Task: estimate the HSE result for P on O's site in rhombohedral YOF (R-3m).
Answer: distance from the P atom to its nearest neighbour, O (charge +7) 1.53 Å, displacement of the P atom from the lattice site (charge +7) 2.46 Å and displacement of the P atom from the lattice site (charge +5) 2.39 Å

Q: What does r²SCAN ΔSCF on r²SCAN+rVV10 geometries give for an O atom (bonded to Mo, and to Zn of the surface) of intact adsorbed MoO2Cl2 on bare wurtzite ZnO(10-10) (coverage 0.75 per nm²) (remark: its lab check passed, but had no case like this; partly dissociated, with a bond stretched by over 18%; at best metastable, as a reacted form is lower)?
A: The initial-state part of the O 1s shift (relative to the substrate's own line) is 1.01 eV.

Q: What does HSE06 ΔSCF on r²SCAN+rVV10 geometries give for a Hf atom (in C8H18HfO2; bonded to 2 O, and to 3 O of the surface) of the adsorbed product of the step O-H* + O-Hf(OtBu)3* → (O)2Hf(OtBu)2* + tBuOH (earlier: Hf(OtBu)4 binds at O-H and loses OtBu as tBuOH) on monoclinic HfO$_2$($\bar{1}$11) hydroxylated to 2.3 bridged and 2.3 terminal OH groups/nm² (adsorbed at an areal density of 0.76/nm²) (remark: its lab check passed, but had no case like this; the product may have lower forms; less sure for a transition metal in a compound)?
A: The core-level Hf 4f7/2 binding-energy shift (relative to the substrate's own line) is -0.30 eV.

Q: What does r²SCAN give for a Zn atom (bonded to 4 O at 1.96 to 2.07 Å) in amorphous In-Ga-Zn oxide (In:Ga:Zn = 1:3:6) (defect-free, quenched sample 6) (remark: such values missed their lab check; a learned potential made the glass; the sign means little, as η is near 1)?
A: The quadrupole coupling C_Q of ⁶⁷Zn is 16.7 MHz and the field-gradient asymmetry η is 0.98.